Simulation summary

DFT-r2SCAN gives CO2Sc3 [I4/mmm] a volume of 11.6 Å³ per atom.
DFT-HSE06 gives RbTa(BO3)2 [R-3] a computed least direct gap of 4.62 eV.
DFT-r2SCAN predicts that Co2GeSiU [I4mm] has a density of 9.86 g/cm³, an energy above competing phases of 1 meV/atom, a cohesive energy of 5.21 eV/atom and a states at Fermi level of 0.52 per eV per atom.
DFT-r2SCAN gives trigonal F6Li2Zr a computed band gap of 7.48 eV.
DFT-r2SCAN predicts that CF2Sc2 [P-3m1] has a net magnetic moment of 0.00 μB per atom.
PBEsol predicts that Si: silicon with 1 B and 1 Sn added, and 3 Si removed, in charge state −1, structure 79c84b has an energy from the start of -0.93 eV.
r2SCAN+rVV10 gives AlCSSc [P63mc] a net magnetic moment of 0.00 μB per atom.
r2SCAN+D4 predicts that the (100) surface of Cu3TaTe4 [P-43m] has an ionization potential of 4.51 eV.
DFT-r2SCAN gives CuGa3La [I4mm] a formation energy of -0.61 eV per atom.
the free ion's multiplets gives Al4Gd2La [Immm] a free f ion's effective moment at 300 K of 7.9 μB.
DFT-PBE predicts that a Σ3(112) grain boundary in niobium decorated with boron and carbon has a boundary energy of -0.416 J/m², a segregation energy of -0.516 eV per solute, an embrittling potency of 0.008 eV per solute and a segregation energy of the least bound solute of -0.536 eV.
PBEsol gives HfO2: polar orthorhombic HfO2 with 1 C and 1 Zr added, and 1 Hf and 2 O removed, in charge state +2, structure 357bd7 an energy from the start of -0.40 eV.